Cs<sub>4</sub>RbMnS<sub>4</sub> in I222, #23 by DFT-PBE => calculated least direct gap 0.25 eV
PbSnS<sub>2</sub> in P2<sub>1</sub>/m, #11 by hybrid DFT (HSE06) => calculated least direct gap 1.56 eV
K2MnO2 in Immm by hybrid DFT (HSE06) => calculated least direct gap 3.22 eV, density 3.34 g/cm³
BaAc2Th2O8 in R-3m by hybrid DFT (HSE06) => calculated least direct gap 4.51 eV